[DFT (r2SCAN)] CsCuSe (P63/mmc): elastic modulus C33 = 61.64 GPa, elastic modulus C44 = 16.74 GPa, ν_VRH = 0.248, vL (polycrystal) = 3.559 km/s, polycrystalline transverse sound velocity = 2.059 km/s, Debye temperature from elastic constants = 222.9 K
[r2SCAN+D3(BJ)] xenon (P63/mmc), at a pressure of 1.5 GPa: elastic modulus C33 = 22.54 GPa, elastic modulus C44 = 4.71 GPa, ν_VRH = 0.295
[r2SCAN+D3(BJ)] Ti2SiSbTe2 (P-4m2): elastic modulus C33 = 148.5 GPa, elastic modulus C44 = 59.28 GPa, ν_VRH = 0.256
[DFT (PBEsol)] SrPdAl3 (I4mm): elastic modulus C33 = 119.0 GPa, elastic modulus C44 = 41.59 GPa, ν_VRH = 0.286, vL (polycrystal) = 5.265 km/s, polycrystalline transverse sound velocity = 2.884 km/s, Debye temperature from elastic constants = 349.7 K
[HISS+SOC] Hf3GeO8 (I-42m), lattice parameters set to Hf3SiO8 values: elastic modulus C33 = 414.1 GPa, elastic modulus C44 = 29.97 GPa, ν_VRH = 0.378, vL (polycrystal) = 6.081 km/s, polycrystalline transverse sound velocity = 2.692 km/s, Debye temperature from elastic constants = 413.9 K
[DFT (r2SCAN)] ScHfSb (P4/nmm): elastic modulus C33 = 175.9 GPa, elastic modulus C44 = 38.13 GPa, ν_VRH = 0.314, vL (polycrystal) = 4.197 km/s, polycrystalline transverse sound velocity = 2.187 km/s, Debye temperature from elastic constants = 256.7 K
[hybrid DFT (HSE06)] LaOs2Ga2C (P4/mmm): elastic modulus C33 = 253.8 GPa, elastic modulus C44 = 93.00 GPa, ν_VRH = 0.236, vL (polycrystal) = 5.352 km/s, polycrystalline transverse sound velocity = 3.147 km/s, Debye temperature from elastic constants = 411.4 K
[hybrid DFT (HSE06)] RaSnF6 (R-3): elastic modulus C33 = 82.96 GPa, elastic modulus C44 = 14.32 GPa, ν_VRH = 0.160, vL (polycrystal) = 2.923 km/s, polycrystalline transverse sound velocity = 1.860 km/s, Debye temperature from elastic constants = 241.2 K
[rev-vdW-DF2] RhTeBr (P3m1): elastic modulus C33 = 26.95 GPa, elastic modulus C44 = 10.50 GPa, ν_VRH = 0.289
[DFT (PBEsol)] Mg4Au3Sb (I4/mmm): elastic modulus C33 = 108.6 GPa, elastic modulus C44 = 36.50 GPa, ν_VRH = 0.346, vL (polycrystal) = 3.534 km/s, polycrystalline transverse sound velocity = 1.713 km/s, Debye temperature from elastic constants = 215.8 K
[DFT (PBEsol)] Au4Zn4Ge (I4/mmm): elastic modulus C33 = 138.1 GPa, elastic modulus C44 = 6.25 GPa, ν_VRH = 0.468
[DFT (PBEsol)] Zr5IrGa2 (I4/mmm): elastic modulus C33 = 152.3 GPa, elastic modulus C44 = 62.37 GPa, ν_VRH = 0.338, vL (polycrystal) = 4.687 km/s, polycrystalline transverse sound velocity = 2.320 km/s, Debye temperature from elastic constants = 292.7 K